2H-SiC(101̄0) (5.4 Å thick hydrogen-passivated film) was studied in optB88-vdW, where its ionization energy equals 5.18 eV.
Ga₃Al₂AsSb₄(100) (No. 44) (4.3 Å thick layer) was studied in DFT-r2SCAN, where its ionization energy equals 5.15 eV.
The (010) surface of PbSO3 (P21/m) (5.3 Å film) was studied in DFT-PBE, where its ionization energy equals 6.11 eV.
ScInO₃(112̄0) (No. 161) (8.0 Å thick layer) was studied in vdW-DF-cx, where its ionization energy equals 6.38 eV.
Within DFT-HSE06, a freestanding sheet of SnSeS is found to have an ionization energy of 6.62 eV.
Within DFT-PBE, B1 LiCl(001) (10.3 Å thick layer) is found to have an ionization energy of 7.11 eV.
Within r2SCAN+D3(BJ), a freestanding sheet of 4H-CdI₂ (2 layers thick) is found to have an ionization energy of 6.62 eV.
Within DFT-PBE, AlTaO₄(110) (No. 12) (3.6 Å thick layer) is found to have an ionization energy of 7.30 eV.
A sheet of Sn3Ge5S4Se4 (Pm) (2 layers) was studied in PBE0@PBE (remark: doubtful), where its ionization energy equals 5.33 eV.
Within HSE06@PBE, a freestanding sheet of In₃GaTe₄ (No. 6) (thickness 1 layer) is found to have an ionization energy of 5.74 eV.
The (11-20) surface of CdHgZn2S4 (P3m1) (10.0 Å film) was studied in DFT-PBE, where its ionization energy equals 5.87 eV.
tetragonal GeO₂(100) (8.9 Å thick layer) was studied in DFT-PBEsol, where its ionization energy equals 8.40 eV.
Cd₅S₂Se₂Te(100) (No. 44) (4.3 Å thick layer) was studied in DFT-r2SCAN, where its ionization energy equals 5.97 eV.
Within DFT (LDA), a freestanding sheet of CdSn₃O₄ (No. 38) (thickness 1 layer) (remark: doubtful) is found to have an ionization energy of 5.19 eV.
Na₂LiF₃(101̄0) (No. 164) (5.5 Å thick layer) was studied in HSE06@PBE, where its ionization energy equals 9.32 eV.
The (11-20) surface of ferroelectric LiTaO3 (R3c) (7.8 Å film) was studied in DFT-PBE, where its ionization energy equals 7.01 eV.
A sheet of PdPtCl4 was studied in DFT-HSE06, where its ionization energy equals 7.34 eV.
Within HSE06@PBE, Ge₂N₂O(010) (No. 36) (5.8 Å thick layer) is found to have an ionization energy of 7.28 eV.
CdHgS₂(112̄0) (No. 160) (6.2 Å thick layer) was studied in DFT-PBEsol, where its ionization energy equals 5.69 eV.
Within DFT-PBEsol, Zn₂SSe(010) (No. 26) (6.8 Å thick layer) is found to have an ionization energy of 5.76 eV.
Measurements on SiO2 (amorphous) find an ionisation energy of 9.4 eV. alpha-quartz SiO₂(0001) (No. 154) (9.1 Å thick layer) was studied in DFT-PBEsol, where its ionization energy equals 8.36 eV.
Within r2SCAN+rVV10, the (100) surface of SnSiO4 (P-421m) (8.9 Å film) is found to have an ionization energy of 7.81 eV.
Within DFT (LDA), Sn₂CGe(112̄0) (No. 160) (5.8 Å thick layer) is found to have an ionization energy of 4.58 eV.
A sheet of 3R-MoSe2 (R3m) (2 layers) was studied in DFT (LDA) (remark: doubtful), where its ionization energy equals 5.30 eV.